DFT results

We ran r2SCAN+rVV10 with PBEsol's Born charges and ε∞ on perovskite-phase SrTiO₃ with 1 zinc substituted for titanium and 1 oxygen vacancy for every 8 formula units (lowest arrangement found, stress-free, space group P1, pseudocubic axes a ≤ b ≤ c, single domain at 0 K and fixed strain) (remark: this method missed its lab check; the cell is polar, so this may be a frozen ferroelectric's response; its symmetry isn't settled; omits the quantum motion that keeps real SrTiO3 non-polar) and found that its ΔD/(ε0 ΔE) along c between E = ±1 MV/cm is 169, its field-induced polarisation along c at 1 MV/cm, stiffer sense is 14.55 μC/cm2, its electrostatic energy density stored under a c-axis field of 1 MV/cm in the stiffer sense is 4.51 J/cm³, its field-induced polarization at 1 MV/cm along c (softer field polarity) is 15.17 μC/cm2 and its U_stored (E = 1 MV/cm, E ∥ c, softer polarity) is 4.52 J/cm³.
We ran rev-vdW-DF2 on Ru in place of one Ti atom 1.8 Å below the Si-terminated C54-TiSi2(111) surface (axes a < b < c) (remark: this method missed its lab check on pure metals; the clean surface is partly reconstructed) and found that its E_f(Ru_Ti) with respect to solid Ru and Ti is 0.78 eV and its solute segregation energy (zero at the corresponding site 4.7 Å deep, negative where this site is more stable) is 0.05 eV.
When a rearranged form of amorphous SiO2 with OH, after adsorbing 4.1 HF per nm² (1.45 nm² cell) is calculated with r2SCAN+rVV10 (remark: a rebuilt layer, which a real surface needn't reach; one patch of a glass that a learned potential made), the initial mean Bader charge on lifted surface O with 1 bonds to added H is -1.45 e and the mean Bader charge of lifted surface O bonded to 1 H from the added atoms, after modification is -1.19 e.
When conversion of the ring species cyclo[CCH₂CH₂CH(O)CHCH₂CH₂CH]* to cyclo[CCH(O)CH₂CH₂CCHCH₂CH₂]* with release of H* onto Ru(0001) is calculated with RPBE//rev-vdW-DF2, the forward barrier Ea,fwd, referenced to the adsorbed reactant is 0.34 eV.
When the reaction Si3H8* + F* → SiH3SiH2SiH2* + HF* on Si-terminated tetragonal WSi2(112) is calculated with optB88-vdW//rev-vdW-DF2 (remark: not checked against measurements), the reaction energy with each species adsorbed separately is 0.91 eV.
We ran r2SCAN-D4//PBE0-D3(BJ) on the gas-phase reaction S(NEtMe)2 → S(NHMe)(NEtMe) + C2H4 (remark: not checked against measurements) and found that its enthalpy of activation at 298 K (one step) is 262.4 kJ mol⁻¹.
We ran PBEsol on rescaled r2SCAN geometries on F trapped at a vacancy of Al in AuAl2 [Fm-3m] (F next to 1 Al) (remark: not checked against measurements; it has a very soft mode at the vacancy, so its vibrations are rough) and found that its trapping energy of interstitial fluorine at the vacancy (positive if trapping is favourable, including r2SCAN zero-point energy) is 0.90 eV.
We ran HSE06 on polar orthorhombic (Pca21) Hf0.5Zr0.5O2 with Gd on 6.25% of the cation sites and F on 3.12% of the anion sites (stress-free, one quasi-random Hf15Zr15Gd2O62F2 cell) (remark: not checked against measurements) and found that its average high-frequency dielectric constant ε∞ is 4.46.
We ran r2SCAN on a Ga atom (bonded to 5 O; 3.18 Å from the defect) at interstitial H (charge +1; as a hydroxyl; nearest metals Ga at 2.4 Å, In at 2.6 Å, In at 2.9 Å, In at 2.9 Å and In at 3.1 Å) in amorphous In-Ga-Zn-O (In:Ga:Zn = 3:2:1) (remark: not checked against measurements; a learned potential made the glass; includes a lasting rearrangement of the glass; without the cell's charged background, about 0.2 eV higher per unit of positive charge; with the core hole its sign may differ) and found that its initial-state ΔBE(Ga 1s) vs. the Ga mean in the defect-free film is -0.20 eV and its ΔEB(Ga 1s, initial state) with respect to the same site in the defect-free cell is 0.01 eV.
When Be on Sc's site in L12 Al3Sc [Pm-3m] is calculated with PBEsol (remark: not checked against measurements), the P_min, lowest principal value of the elastic dipole tensor Pij (P > 0 for expansion) is -2.6 eV, the intermediate principal elastic dipole component (sign convention: positive = expansive) is -2.6 eV and the highest principal component of the elastic dipole tensor, P_max (positive for expansion of the host) is -1.7 eV.
We ran transition-state theory on rev-vdW-DF2//r2SCAN+rVV10 on the etch step (*Si)2(*SiH)SiF + HF(g) + HF(g) → (*Si)2SiF2 + *SiH2 + HF(g) (HF breaking the Si-Si dimer bond, with a second HF as the proton's relay) on dimer-reconstructed Si(100)-(2×1) surface with each dimer atom capped by one H (1.18 nm² cell) (remark: r2SCAN+rVV10 missed its lab check on barriers) and found that its log10 of the rate constant (s⁻¹) from the adsorbed state at 25 °C is -8.0, its log10 of the rate constant (s⁻¹) from the adsorbed state at 250 °C is 0.4 and its log10 of the rate constant (s⁻¹) from the adsorbed state at 600 °C is 4.8.
We ran r2SCAN-D4//PBE0-D3(BJ) on the gas-phase reaction SiH3Me + H2O → SiH3(OH) + CH4 (remark: not checked against measurements; the barrier from the reactants' complex may be much higher) and found that its single-step enthalpy barrier at 298 K from separated reactants is 172.1 kJ mol⁻¹.
When an H atom (neighbours Zn at 1.77 Å (which has 3 O), In at 1.86 Å (5 O); nearest O at 2.61 and 2.64 Å; H at 2.19 Å) at an O vacancy holding two H (charge 0; as two H on metals; the missing O was bonded to 3 In and 1 Zn; nearest metals Zn at 1.9 Å, In at 2.1 Å, In at 2.2 Å, In at 2.7 Å and Zn at 3.2 Å) in amorphous In-Zn-O with In:Zn = 1:1 is calculated with HSE06 on r2SCAN geometries (remark: such values missed their lab check, which had only other elements; a learned potential made the glass), the ²H QCC (C_Q) is 0.065 MHz and the ηQ is 0.12.
We ran ωB97M-V//ωB97X-D3(BJ) on the gas-phase dissociation SiEtF⁺ → SiF⁺ + C2H5 (remark: not checked against measurements) and found that its fragmentation energy at 0 K is 1.72 eV.
We ran r2SCAN+rVV10 on the reaction [C2H3O2]* + Ru(tmm)(CO)3 → [C2H3O2]Ru(tmm)(CO)2* + CO (Ru(tmm)(CO)3 = tricarbonyl(trimethylenemethane)ruthenium) at a full inhibitor layer of acetic acid (bound by AcOH + NH2* → C2H3O2* + NH3; 4.3 per nm²), less one molecule per cell, on a-Si₃N₄ with an areal density of 4.3 per nm² for NH₂ and 4.3 per nm² for NH (1.16 nm² cell) (remark: an unconfirmed saddle; one patch of a glass that a learned potential made; the slab has a lower form) and found that its Bader charge of the reacting O atom at the transition state is -1.23 e, its Bader charge of the reacting Ru atom at the transition state is 0.90 e and its Bader charge of the reacting C atom at the transition state is 1.15 e.
When the complexation of aqueous [Ti(C₂H₃O₂)(OH)₃(H₂O)] by C₂H₄O₂ to form [TiO(C₂H₃O₂)₂(H₂O)₂] with loss of H₂O (ligand, in any protonation state: acetate) is calculated with r2SCAN-D4/SMD//B3LYP-D4 with no outer waters (remark: not checked against measurements, and ωB97M-V/SMD's mean absolute error on binding constants is 8.1 log units), the log_10 K (25 °C) is 1.0.
We ran ωB97X-D3(BJ) on gaseous Ru(NH3)⁺ (quartet, cation of: ammineruthenium) and found that its Hirshfeld charge on Ru is 0.66 e, its Hirshfeld partial charge of the ammonia ligand is 0.34 e, its spin population (Hirshfeld) of the ruthenium atom is 2.95 and its Hirshfeld spin population on coordinated ammonia is 0.05.
When an O atom (neighbours In at 2.06 Å (which has 5 O), In at 2.13 Å (6 O), In at 2.15 Å (5 O); 2.97 Å from the defect) at an O vacancy (charge +2; the missing O was bonded to 1 In and 2 Ga; nearest metals In at 2.1 Å, Ga at 2.6 Å, Ga at 2.7 Å, Zn at 3.2 Å and In at 3.3 Å) in amorphous In-Ga-Zn-O (In:Ga:Zn = 2:1:1) is calculated with HSE06 ΔSCF on r2SCAN geometries (remark: not checked against measurements; a learned potential made the glass; without the cell's charged background, about 0.2 eV higher per unit of positive charge), the O 1s chemical shift in binding energy, referenced to the average of all O sites in the defect-free film is -1.04 eV.
When one Sr atom on free-standing pristine monolayer 1T-HfSe2 (at the transition state for passing through) is calculated with r2SCAN+rVV10 (remark: the spin state depends on the k-mesh), the local magnetic moment on the Sr atom from Hirshfeld partitioning is 0.08 μ_B and the total magnetic moment is 2 μ_B.
We ran CCSD(T)//PBE0-D3(BJ) on the gas-phase reaction SiHMe(OEt)2 → SiHMe(OH)(OEt) + C2H4 (remark: not checked against measurements) and found that its enthalpy of reaction at 298 K is 51.8 kJ mol⁻¹.
We ran HISS on amorphous InGaZnO₄ (quenching rate = 270 K/ps) with one O atom replaced by F (at an O site originally bonded to Ga at 1.90 Å, Zn at 1.98 Å, Zn at 2.05 Å, In at 2.19 Å) (remark: a learned potential made the glass; not checked against measurements; one site in one model) and found that its energy change on filling the oxygen vacancy from ½F₂ (charge 0 before and +1 after, Fermi level at the conduction band edge, negative if favourable) is -5.14 eV and its energy change on filling the oxygen vacancy from ½F₂ (charge +2 before and +1 after, Fermi level at the conduction band edge, negative if favourable) is -4.71 eV.
When the (101) surface plane of tetragonal Mo₅Si₃ (pentamolybdenum trisilicide) [I4/mcm, #140] (outer planes as cut: Si/Mo/MoSi/Mo at depths of 0.0/0.3/0.4/0.5 Å, axes: 9.7 × 9.7 × 4.9 Å) is calculated with rev-vdW-DF2 (remark: not checked against measurements), the vacuum work function is 4.65 eV.
When a surface Mo atom (bonded to O and 10 Mo, and to S of the adsorbate; 1.1 Å below the adsorbate-free surface's top heavy atom) beside intact adsorbed thiophene on p(2×1)-O/Mo(110) (0.5 ML, threefold hollow) (coverage 0.89 per nm²) is calculated with r2SCAN ΔSCF on r2SCAN+rVV10 geometries (remark: its lab check passed, but had no case like this), the Mo 3d5/2 BE (vs. EF, one-point calibration to experiment) is 228.08 eV, the Mo 3d5/2 CLS relative to the substrate component is 0.18 eV, the Mo 3d5/2 CLS in the initial-state approximation, relative to the substrate peak is 0.34 eV and the final-state (screening) contribution to the Mo 3d5/2 binding energy shift from the substrate line is -0.16 eV.
When dissociative electron capture by gaseous SF₃Cl to give SF₂Cl + F⁻ is calculated with B2GP-PLYP-D3(BJ)//ωB97X-D3(BJ) (remark: not checked against measurements), the 0 K thermochemical limit for the reaction is 0.27 eV.
We ran HSE06-D3(BJ)//r2SCAN+rVV10 on tetrakis(dimethylamido)zirconium adsorbed on a full inhibitor layer of (dimethylamino)trimethylsilane (bound by SiMe3(NMe2) + H* → SiC3H9* + C2H7N; 3.0 per nm²) on hydroxylated m-ZrO₂(-111), bridging OH coverage 4.5 nm⁻² (1.33 nm² cell) (remark: not checked against measurements) and found that its E_ads of the molecule (negative = bound) is -0.80 eV.
We ran ωB97M-V//ωB97X-D3(BJ) on the gas-phase reaction TaCl₅(PH₃)⁻ → TaCl₄(PH₃) + Cl⁻ (remark: not checked against measurements) and found that its fragmentation energy at 0 K is 2.52 eV.
When I* on Rh(111) is calculated with r2SCAN+rVV10//rev-vdW-DF2 (remark: the same calculation in rev-vdW-DF2 missed its lab check; the slab's lower magnetic state isn't used), the adsorption energy E_ads (negative = bound) is -3.62 eV and the formation energy referenced to gas-phase HI and H₂ is -2.53 eV.
When gaseous HfCl4(NHMe2) (name: tetrachloro(dimethylamine)hafnium) is calculated with ωB97M-V//ωB97X-D3(BJ) (remark: not checked against measurements), the vertical ionisation energy (VIE) is 10.88 eV, the adiabatic ionization energy (cation is a weakly bound complex of fragments) is 8.97 eV, the VEA is 0.32 eV, the adiabatic EA is 0.77 eV and the anion VDE is 1.56 eV.
When the reaction BH3(g) → BH2* + H* (dissociative adsorption; BH2 goes to the Ge atom and H to the Si atom) at the two atoms of one dimer (bare Si and bare Ge) on clean Si₀.₇₅Ge₀.₂₅(001)-(2×1) with ain-plane = a_Si (ε = −1.0%) (2.36 nm² cell) is calculated with HSE06-D3(BJ)//r2SCAN+rVV10 (remark: not checked against measurements; one random arrangement of the alloy; other bonds change too), the energy change on going from the separated reactants to the product is -1.79 eV.
When Mo on Al's site in α-Al2O3 [R-3c] (charge +3, no free-carrier scattering, 1e20 defects/cm³, averaged over directions) is calculated with r2SCAN + T-matrix and Boltzmann transport (remark: this method missed its lab check on dopants that give free carriers; the defect's scattering is probably a little low; may not be converged in the phonon mesh), the lattice thermal conductivity κL at 200 K is 41.1 W/m-K, the lattice thermal conductivity κL at 400 K is 20.0 W/m-K and the lattice thermal conductivity κL at 600 K is 14.0 W/m-K.
We ran r2SCAN+rVV10 on Yb-substituted wurtzite GaN (8.33% cation-site substitution) (stress-free, one quasi-random Ga44Yb4N48 cell, single domain) and found that its clamped-ion piezoelectric constant e33 is -0.86 C/m2, its e33 (internal-strain contribution) is 1.94 C/m2 and its clamped-ion C33 is 429 GPa.
We ran PBEsol on S at the Rh(111)/3C-SiC(111) coincidence interface with Si-terminated SiC (one solute atom per 0.75 nm², matched at 4:3 surface cells, rotated by 30°, SiC strained by 0.7% and 0.7%) (remark: the same calculation in r2SCAN missed its lab check; an idealized interface, with no sites tried inside the SiC; the conductor would break within itself first; includes a transfer of charge that parted faces wouldn't have) and found that its solute-induced change in the work of separation per solute atom in the Rice-Wang model, solute on the SiC side after fracture (negative = embrittling) is -3.09 eV.